{"formula": "NbSi₂", "sg": "#180", "case": "isolated [101̄0] nanowire with a diameter of 0.97 nm, made, 42 atoms per unit cell, composition Nb₁₄Si₂₈, T = 300 K, transport along the wire axis", "xc": "r2SCAN", "remark": "not checked against measurements", "ballistic conductance at -0.2 eV relative to the Fermi level [G₀]": 3.06, "ballistic conductance at -0.1 eV relative to the Fermi level [G₀]": 2.65, "ballistic conductance at +0.1 eV relative to the Fermi level [G₀]": 2.64, "ballistic conductance at +0.2 eV relative to the Fermi level [G₀]": 2.94}
{"formula": "Re", "sg": "#194", "case": "isolated [21̄1̄0] nanowire with a diameter of 0.45 nm, made, 3-atom repeat unit, axial transport at 300 K", "xc": "r2SCAN", "remark": "not checked against measurements; magnetic here, unlike the bulk, perhaps spuriously; functionals differ widely on its moments; another spin state competes", "ballistic conductance [G₀]": 3.01, "area-normalized ballistic conductance [×10¹⁵ S/m²]": 1.46, "conductance per unit cross section relative to bulk in the ballistic limit": 1.31, "conductivity relative to bulk at the same constant relaxation time": 1.08, "relative contribution of the majority spin channel to the total ballistic conductance [%]": 50}
{"formula": "Os₂Al₃", "sg": "#139", "case": "isolated [110] nanowire with a diameter of 0.44 nm, made, 5 atoms per unit cell, composition Al₃Os₂, T = 300 K, transport along the wire axis", "xc": "PBEsol on rescaled r²SCAN geometries", "remark": "not checked against measurements; partly reconstructed from the ideal cut", "ballistic conductance [G₀]": 1.79, "area-normalized ballistic conductance [×10¹⁵ S/m²]": 0.893, "conductance per unit cross section relative to bulk in the ballistic limit": 1.54, "conductivity relative to bulk at the same constant relaxation time": 1.62, "relative contribution of the majority spin channel to the total ballistic conductance [%]": 64}
{"formula": "OsSi", "sg": "#221", "case": "isolated [100] nanowire with a diameter of 0.94 nm, made, 16 atoms per unit cell, composition Os₈Si₈, T = 300 K, transport along the wire axis", "xc": "RPBE on rescaled r²SCAN geometries", "remark": "not checked against measurements; functionals differ widely on its moments; its moments gain little, and may vanish with more k-points", "ballistic conductance [G₀]": 8.95, "area-normalized ballistic conductance [×10¹⁵ S/m²]": 0.982, "conductance per unit cross section relative to bulk in the ballistic limit": 2.15, "conductivity relative to bulk at the same constant relaxation time": 0.798}
{"formula": "Pd₂Al₃", "sg": "#164", "case": "isolated [0001] nanowire with a diameter of 1.25 nm, made, 40 atoms per unit cell, composition Al₂₄Pd₁₆, T = 300 K, transport along the wire axis", "xc": "RPBE on rescaled r²SCAN geometries", "remark": "not checked against measurements", "ballistic conductance at -0.2 eV relative to the Fermi level [G₀]": 8.05, "ballistic conductance at -0.1 eV relative to the Fermi level [G₀]": 8.32, "ballistic conductance at +0.1 eV relative to the Fermi level [G₀]": 8.05, "ballistic conductance at +0.2 eV relative to the Fermi level [G₀]": 9.59}